## amorphous InGaZnO4, Ga atom (bonded to 5 O; 2.31 Å from the defect) at interstitial H (charge -1; as a hydroxyl; nearest metals Zn at 2.3 Å, Ga at 2.3 Å, Ga at 2.5 Å, Ga at 2.6 Å and Zn at 2.9 Å)
LAK on r2SCAN geometries results
remark: such values missed their lab check; a learned potential made the glass; it may ionize in a larger cell; metals trap two of the electrons, and in HSE06 such forms are almost never as stable as charge +1
gallium-71 quadrupolar coupling C_Q: -22.1 MHz

## amorphous oxide with a metal composition of In:Ga:Zn = 1:4:1, Ga atom (bonded to 4 O at 1.80 to 1.86 Å), pristine, quenched model 1
r2SCAN meta-GGA results
remark: such values missed their lab check; a learned potential made the glass
gallium-71 quadrupolar coupling C_Q: 11.5 MHz
asymmetry parameter η of the electric field gradient tensor: 0.73

## amorphous oxide with a metal composition of In:Ga:Zn = 5:1:3, Ga atom (bonded to 4 O at 1.79 to 1.93 Å), pristine, quenched model 4
LAK on r2SCAN geometries results
remark: such values missed their lab check; a learned potential made the glass
gallium-71 quadrupolar coupling C_Q: -20.7 MHz

## amorphous Ga2O3, Ga atom (with a share of the trapped electrons; neighbours O at 1.88, 1.96 and 1.99 Å; nearest metal Ga at 2.41 Å; 1.9 Å from the defect) at an O vacancy holding one H (charge -1; as H on metal; the missing O was bonded to 3 Ga; nearest metals Ga at 1.7 Å, Ga at 1.9 Å, Ga at 2.3 Å, Ga at 3.4 Å and Ga at 3.6 Å)
HSE06 on r2SCAN geometries results
remark: such values missed their lab check; a learned potential made the glass; metals trap two of the electrons, and in HSE06 such forms are almost never as stable as charge +1; the sign means little, as η is near 1
gallium-71 quadrupolar coupling C_Q: -31.1 MHz
asymmetry parameter η of the electric field gradient tensor: 0.91